Calculated properties

r²SCAN+rVV10 predicts that HfO2 (Pca21) has a theoretical density of 10.56 g/cc, a formation energy ΔE$_{cp}$ relative to the most competing phases of 15 meV/atom and a crystal binding energy relative to isolated atoms of 7.98 eV/atom. Experiment gives HfO2 (phase not stated) a density of 10.108 g/cm³ (X-ray diffraction) and a cohesive energy of 7.815 eV per atom (heats of formation).
r²SCAN+rVV10 predicts that monoclinic SnAu$_2$Se$_3$ (No. 9) has a theoretical density of 7.98 g/cc, a formation energy ΔE$_{cp}$ relative to the most competing phases of 101 meV/atom and a crystal binding energy relative to isolated atoms of 3.35 eV/atom.
r2SCAN gives NaInTe2 (I4/mcm) a theoretical density of 5.13 g/cc, a formation energy ΔE$_{cp}$ relative to the most competing phases of 7 meV/atom and a crystal binding energy relative to isolated atoms of 2.75 eV/atom.
r2SCAN predicts that hexagonal AlPtZr (No. 189) has a theoretical density of 9.79 g/cc, a formation energy ΔE$_{cp}$ relative to the most competing phases of -74 meV/atom, a crystal binding energy relative to isolated atoms of 6.12 eV/atom and a DOS at the Fermi level of 0.65 per eV per atom.
r²SCAN+rVV10 gives monoclinic La$_2$C$_2$Te (No. 15) a theoretical density of 6.02 g/cc, a formation energy ΔE$_{cp}$ relative to the most competing phases of 17 meV/atom, a crystal binding energy relative to isolated atoms of 6.27 eV/atom and a DOS at the Fermi level of 0.18 per eV per atom.
r²SCAN+rVV10 predicts that orthorhombic CuSr$_2$O$_3$ (No. 71) has a theoretical density of 5.55 g/cc, a formation energy ΔE$_{cp}$ relative to the most competing phases of -35 meV/atom and a crystal binding energy relative to isolated atoms of 5.14 eV/atom.
r2SCAN predicts that pure-silica zeolite A (SiO$_2$) has a theoretical density of 1.42 g/cc, a formation energy ΔE$_{cp}$ relative to the most competing phases of 25 meV/atom and a crystal binding energy relative to isolated atoms of 6.45 eV/atom. When SiO2 (hexagonal) is measured, the density is 2650 kg/m³ (298 K). When SiO2 (phase not stated) is measured, the cohesive energy is 1864.9 kJ/mol, or 6.4428 eV per atom (298 K).
r2SCAN gives orthorhombic Zr$_3$HfN$_2$ (No. 38) a theoretical density of 8.33 g/cc, a formation energy ΔE$_{cp}$ relative to the most competing phases of 3 meV/atom, a crystal binding energy relative to isolated atoms of 6.87 eV/atom and a DOS at the Fermi level of 0.42 per eV per atom.
vdW-DF3-opt2 gives trigonal La$_2$SbI$_2$ (No. 164) a theoretical density of 5.63 g/cc, a formation energy ΔE$_{cp}$ relative to the most competing phases of -21 meV/atom and a DOS at the Fermi level of 0.39 per eV per atom.
r²SCAN+rVV10 gives monoclinic V$_3$WO$_{20}$P$_4$ (No. 3) a theoretical density of 4.21 g/cc, a formation energy ΔE$_{cp}$ relative to the most competing phases of 1 meV/atom, a crystal binding energy relative to isolated atoms of 5.82 eV/atom and a DOS at the Fermi level of 0.35 per eV per atom.
r²SCAN+rVV10 gives monoclinic Al$_2$Te$_2$Se (No. 9) a theoretical density of 4.31 g/cc, a formation energy ΔE$_{cp}$ relative to the most competing phases of 19 meV/atom and a crystal binding energy relative to isolated atoms of 3.71 eV/atom.
r2SCAN gives monoclinic W$_2$ScLiO$_8$ (No. 15) a theoretical density of 6.69 g/cc, a formation energy ΔE$_{cp}$ relative to the most competing phases of -32 meV/atom and a crystal binding energy relative to isolated atoms of 6.39 eV/atom.
r2SCAN gives La2CoSn4 (Amm2) a theoretical density of 7.25 g/cc, a formation energy ΔE$_{cp}$ relative to the most competing phases of 6 meV/atom, a crystal binding energy relative to isolated atoms of 4.28 eV/atom and a DOS at the Fermi level of 0.40 per eV per atom.
r2SCAN gives orthorhombic GaCo$_5$Fe$_2$ (No. 55) a theoretical density of 8.64 g/cc, a formation energy ΔE$_{cp}$ relative to the most competing phases of 111 meV/atom, a crystal binding energy relative to isolated atoms of 4.55 eV/atom and a DOS at the Fermi level of 0.61 per eV per atom.
r2SCAN predicts that orthorhombic MoBi$_2$O$_6$ (No. 64) has a theoretical density of 8.41 g/cc, a formation energy ΔE$_{cp}$ relative to the most competing phases of 59 meV/atom and a crystal binding energy relative to isolated atoms of 4.71 eV/atom. Measurements on MoBi2O6 (γ, koechlinite, Pca21) find a density of 8.25 g/cm³ (X-ray density).
r²SCAN+rVV10 predicts that ZnIn2Se4 (I-4) has a theoretical density of 5.40 g/cc, a formation energy ΔE$_{cp}$ relative to the most competing phases of -20 meV/atom and a crystal binding energy relative to isolated atoms of 3.26 eV/atom. Experiment gives it a density of 5.44 g/cm³ (defect chalcopyrite).